{"formula": "rhombohedral YOF", "sg": "R-3m, No. 166", "case": "Bi at the Y position, with the pure elements as reservoirs", "xc": "rev-vdW-DF2 with HSE06 band edges", "remark": "not checked against measurements", "formation energy (EF = Eg/2) [eV]": 6.53, "most stable charge state with the Fermi level at midgap [e]": 0.00}
{"formula": "InAlP2", "sg": "P-4m2, No. 115", "case": "Sn at the P position, with the pure elements as reservoirs", "xc": "hybrid DFT (HSE06)", "remark": "not checked against measurements", "formation energy (EF = Eg/2) [eV]": 2.45, "most stable charge state with the Fermi level at midgap [e]": -1, "formation energy in the +1 charge state with the Fermi level at the valence band maximum [eV]": 2.20, "formation energy in the 0 charge state with the Fermi level at the valence band maximum [eV]": 2.68, "formation energy in the -1 charge state with the Fermi level at the valence band maximum [eV]": 3.58}
{"formula": "bromellite (BeO)", "case": "Re at the Be position, with the pure elements as reservoirs", "xc": "rev-vdW-DF2 with HSE06 band edges", "remark": "not checked against measurements", "formation energy (EF = Eg/2) [eV]": 11.44, "most stable charge state with the Fermi level at midgap [e]": 1}
{"formula": "Ga7AlAs8", "sg": "F-43m, No. 216", "case": "Te at the As position, an ordered alloy, on the 16e site with 4 Ga neighbours at a mean 2.46 Å, with the pure elements as reservoirs", "xc": "hybrid DFT (HSE06)", "remark": "not checked against measurements", "formation energy (EF = Eg/2) [eV]": 0.38, "most stable charge state with the Fermi level at midgap [e]": 1, "formation energy in the +1 charge state with the Fermi level at the valence band maximum [eV]": -0.36}
{"formula": "InAl3As4", "sg": "P-43m, No. 215", "case": "I at the As position, an ordered alloy, with the pure elements as reservoirs", "xc": "r2SCAN with HSE06 band edges", "remark": "not converged with the cell's size; not checked against measurements", "formation energy (EF = Eg/2) [eV]": 1.92, "most stable charge state with the Fermi level at midgap [e]": 2}
{"formula": "Ta3N5", "sg": "Cmcm, No. 63", "case": "Pt interstitial defect, with the pure elements as reservoirs", "xc": "r2SCAN with HSE06 band edges", "remark": "a lower state may be missing; not checked against measurements", "formation energy (EF = Eg/2) [eV]": 1.11, "most stable charge state with the Fermi level at midgap [e]": 2}
{"formula": "galena (PbS)", "sg": "Fm-3m", "case": "Pd on Pb's site, with the pure elements as reservoirs", "xc": "r2SCAN+rVV10 with HSE06 band edges", "remark": "not checked against measurements", "formation energy (EF = Eg/2) [eV]": 1.70, "most stable charge state with the Fermi level at midgap [e]": -2}
{"formula": "tetragonal BaTiO3", "case": "Sr at the Ti position, with the pure elements as reservoirs", "xc": "rev-vdW-DF2 with HSE06 band edges", "remark": "the perfect host is probably unstable at 0 K; not checked against measurements", "formation energy (EF = Eg/2) [eV]": 4.96, "most stable charge state with the Fermi level at midgap [e]": -2}
{"formula": "2H-MoTe2", "sg": "P63/mmc", "case": "vanadium (V, which isn't a vacancy) on Mo's site, with the pure elements as reservoirs", "xc": "r2SCAN+rVV10 with HSE06 band edges", "remark": "not checked against measurements", "formation energy (EF = Eg/2) [eV]": -0.17, "most stable charge state with the Fermi level at midgap [e]": -1}
{"formula": "YAG (Y3Al5O12)", "case": "Er at the Al position, on the 16a site with 6 O neighbours at a mean 1.92 Å, with the pure elements as reservoirs", "xc": "rev-vdW-DF2 with HSE06 band edges", "remark": "not converged with the cell's size; the guest's 4f shell is frozen; not checked against measurements", "formation energy (EF = Eg/2) [eV]": 0.09, "most stable charge state with the Fermi level at midgap [e]": 0.00}
{"formula": "ScAl7N8", "sg": "Cm", "case": "Au on Sc's site, an ordered alloy, with the pure elements as reservoirs", "xc": "hybrid DFT (HSE06)", "remark": "a hybrid suits this metal reservoir poorly; not checked against measurements", "formation energy (EF = Eg/2) [eV]": 8.36, "most stable charge state with the Fermi level at midgap [e]": -1, "formation energy in the +2 charge state with the Fermi level at the valence band maximum [eV]": 7.04, "formation energy in the +1 charge state with the Fermi level at the valence band maximum [eV]": 7.29, "formation energy in the 0 charge state with the Fermi level at the valence band maximum [eV]": 8.76, "formation energy in the -1 charge state with the Fermi level at the valence band maximum [eV]": 11.03}
{"formula": "MgZnSe2", "sg": "P-4m2, No. 115", "case": "Pd interstitial defect, an ordered alloy, with the pure elements as reservoirs", "xc": "rev-vdW-DF2 with HSE06 band edges", "remark": "a lower state may be missing; not checked against measurements", "formation energy (EF = Eg/2) [eV]": 1.18, "most stable charge state with the Fermi level at midgap [e]": 0.00}
{"formula": "rhombohedral Bi2Te3", "case": "Ge at the Te position, on the 6c site with 3 Bi + 2 Te neighbours at a mean 3.36 Å, with the pure elements as reservoirs", "xc": "rev-vdW-DF2 with HSE06 band edges", "remark": "not checked against measurements", "formation energy (EF = Eg/2) [eV]": 1.52, "most stable charge state with the Fermi level at midgap [e]": -2}
{"formula": "rhombohedral Sb2Te3", "sg": "R-3m", "case": "B on Te's site, on the 6c site with 3 Sb neighbours at a mean 3.00 Å, with the pure elements as reservoirs", "xc": "r2SCAN+rVV10 with HSE06 band edges", "remark": "an unsure finite-size correction; not checked against measurements", "formation energy (EF = Eg/2) [eV]": 2.66, "most stable charge state with the Fermi level at midgap [e]": -1}
{"formula": "zinc-blende GaSb", "sg": "F-43m", "case": "interstitial Li, with the pure elements as reservoirs", "xc": "hybrid DFT (HSE06)", "remark": "an unsure finite-size correction; a lower state may be missing; not checked against measurements", "formation energy (EF = Eg/2) [eV]": -0.31, "most stable charge state with the Fermi level at midgap [e]": 1, "formation energy in the +1 charge state with the Fermi level at the valence band maximum [eV]": -0.75}
{"formula": "GaAl7N8", "sg": "Cm, No. 8", "case": "Sc at the Ga position, an ordered alloy, with the pure elements as reservoirs", "xc": "r2SCAN with HSE06 band edges", "remark": "not checked against measurements", "formation energy (EF = Eg/2) [eV]": -1.78, "most stable charge state with the Fermi level at midgap [e]": 0.00}